Calculated properties

low-density amorphous InGaZnO4 (4.75 g/cm³), Ga atom (bonded to 4 O; 3.70 Å from the defect) at an O vacancy (charge +2; the missing O was bonded to 1 In and 2 Zn; nearest metals In at 2.3 Å, Zn at 2.5 Å, Zn at 2.8 Å, Ga at 3.2 Å and Ga at 3.4 Å) by LAK on r2SCAN geometries (remark: such values missed their lab check; a learned potential made the glass; the sign means little, as η is near 1) -> quadrupole coupling C_Q of ⁷¹Ga 13.6 MHz
N2 on Mo(110) with one threefold-hollow O per two surface Mo atoms in a (2×1) arrangement, 0.89 intact molecules per nm² by vdW-DF2 (remark: not checked against measurements) -> adsorption energy (negative if bound) -0.12 eV
Al in Fm-3m, free-standing 3.91 nm thick (111) film, 17 atomic layers, 300 K, current along [10-1] by RPBE on rescaled r2SCAN geometries (remark: not checked against measurements) -> ballistic conductance per width 60.5 G₀/nm, ballistic conductance per cross-sectional area 1.18 ×10¹⁵ S/m², ratio to the bulk's ballistic conductance per area 0.815, ratio to the bulk's conductivity (at the same constant relaxation time) 0.672
SiO2/Si(111), O atom (bonded to 2 Si at 1.60 Å with an angle of 134°; 3.0 Å from the defect's centre; 5.2 Å into the amorphous SiO2 from the interface) at interstitial H (charge -1; 6.0 Å into the amorphous SiO2 from the interface) in a stack by HSE (remark: one small model of the interface) -> intrinsic-atomic-orbital (IAO) charge of O (ground state) -0.92 e
CeO2 in No. 225, fluorite lattice, pulled along [111], free to deform laterally and in shear by r²SCAN -> transverse strain (perpendicular to the load and to [1-10], at 1% tensile strain) -0.4 %, transverse strain (perpendicular to the load and to [1-10], at 2.5% tensile strain) -0.9 %, transverse strain (perpendicular to the load and to [1-10], at 5% tensile strain) -1.6 %, transverse strain (perpendicular to the load and to [1-10], at 7.5% tensile strain) -2.3 %, transverse strain (perpendicular to the load and to [1-10], at 10% tensile strain) -2.8 %, transverse strain (perpendicular to the load and to [1-10], at 12.5% tensile strain) -3.3 %
NH2 on H-covered Ru(0001) (θ_H = 1 ML, fcc hollows), coverage 0.99 per nm², reacted: NH3 (with H from the surface, on Ru) by RPBE (remark: not checked against measurements; other products may be lower) -> reactive adsorption energy from the gas (negative if exothermic) -2.29 eV
Σ5 (310)[001] symmetric tilt coincidence-site-lattice boundary in CsCl-type NiAl with Ni occupying the Al site, substitutional at Al, d = 1.9 Å from the GB plane, antisite coverage 1 per 0.78 nm² by r²SCAN (remark: not checked against measurements) -> segregation energy from a substitutional site in bulk NiAl (negative if bound) 0.11 eV
Si(100)-2×1 with both atoms of every dimer capped by a single H, reaction Si-H* + CoCp2 → Si-Co(C5H5)* + CpH (ligand exchange on a hydrogen-ended surface), 1.18 nm² surface cell by rev-vdW-DF2//r2SCAN+rVV10 (remark: not checked against measurements; a spin crossing wasn't calculated; its electronic state is in doubt) -> overall barrier (largest rise from any state to a later one, desorption included) 2.05 eV
GaAs in No. 216, isotropic in-plane tensile strain, (111) orientation, out-of-plane lattice spacing optimized by RPBE (remark: not checked against measurements) -> ideal biaxial strength (first peak of the true stress) 9.68 GPa, engineering biaxial strain at the peak stress 20 %
initially bare Cu(111), after adding 9.1 Cl per nm², one impact of a neutral 25 eV Ar atom, incident along the normal, aimed at a point 0.1 Å from the middle of the widest gap between the top atoms, on a line that passes 0.09 Å from Cu 0.5 Å below the top and 1.39 Å from Cu 2.5 Å below the top, slab at 0 K, depths below the host's highest atom, negative above it by r2SCAN molecular dynamics (remark: one trajectory, not a mean) -> distance from the projectile to its nearest atom (at 46.6 fs) 2.83 Å, distance from the projectile to its nearest atom (at 62.5 fs) 3.08 Å, distance from the projectile to its nearest atom (at 79.1 fs) 3.20 Å, distance from the projectile to its nearest atom (at 95.2 fs) 3.47 Å, distance from the projectile to its nearest atom (at 111.1 fs) 3.82 Å
a-GaZnO (Ga:Zn = 2:1), O atom (bonded to 1 Ga and 3 Zn at 1.86 to 2.09 Å), defect-free, melt-quenched sample 1 by r2SCAN with semicore states (remark: such values missed their lab check; a learned potential made the glass) -> quadrupole coupling C_Q of ¹⁷O 2.33 MHz
Nb2InC MAX phase, r²SCAN geometry by PBEsol + Boltzmann transport with a constant mean free path (remark: the same calculation in r2SCAN missed its lab check) -> apparent carrier density from the size of the mean Hall coefficient at 295 K 4.56 ×10²² cm⁻³, Hall mobility at 295 K per nm of mean free path 0.931 cm²/(V s)
single-layer MoS2 with 2.9 adsorbed O atoms per nm², removal of one surface atom as MoO3(g), 1.40 nm² surface cell by rev-vdW-DF2//r2SCAN+rVV10 (remark: not checked against measurements; an upper bound; its electronic state is in doubt; this coverage is unstable against its neighbours, or a lower structure was missed) -> removal energy (at the easiest site found, with any ligands taken from the surface) 4.56 eV
bis(hexafluoroacetylacetonato)copper adsorbed on α-cristobalite SiO2(101) with 4.9 single silanols per nm², coverage 0.61 per nm², intact by ωB97M-V//r2SCAN+rVV10 (remark: the same calculation in r2SCAN+rVV10 missed its lab check) -> adsorption energy (negative if bound) -1.32 eV
gas-phase reaction SnF3Cl → SnF2Cl + F by PBE0-D3(BJ) -> bond dissociation enthalpy at 298 K 432.4 kJ/mol, reaction entropy at 298 K and 1 bar 149 J/(mol K)
monoclinic HfO2(010) between Mo(110) electrodes, O atom (bonded to 3 Hf at 2.06 to 2.10 Å; 3.5 Å into the monoclinic HfO2(010) from the electrode's outer plane) in a stack by LAK ΔSCF on r2SCAN geometries (remark: atoms' shifts narrowly missed their lab check; one small model of the interface; the shift's zero is unsure by a few tenths of an eV) -> core-level O 1s binding-energy shift (relative to the mean line 3 to 5.5 Å from the metal in the monoclinic HfO2(010)) -0.11 eV